[DFT (PBE)] zinc-blende SiGe (110) surface in F4̄3m, film thickness: 6.0 Å, termination: H: slab thickness between the outermost non-H nuclei = 3.893 Å, d_min (non-H atoms only) = 2.405 Å
[DFT (PBE)] Ge (001) surface, film thickness: 10.1 Å, termination: H: slab thickness between the outermost non-H nuclei = 8.502 Å, d_min (non-H atoms only) = 2.468 Å
[DFT (PBE)] Si (001) surface, film thickness: 4.1 Å, termination: H: slab thickness between the outermost non-H nuclei = 2.682 Å, d_min (non-H atoms only) = 2.355 Å
[DFT (PBE)] wurtzite SiC (101̄0) surface, film thickness: 21.4 Å, termination: H: slab thickness between the outermost non-H nuclei = 19.59 Å, d_min (non-H atoms only) = 1.881 Å
[DFT (PBEsol)] Ge₃Sn (101̄0) surface in P3̄m1, film thickness: 14.4 Å, termination: H: slab thickness between the outermost non-H nuclei = 13.38 Å, d_min (non-H atoms only) = 2.439 Å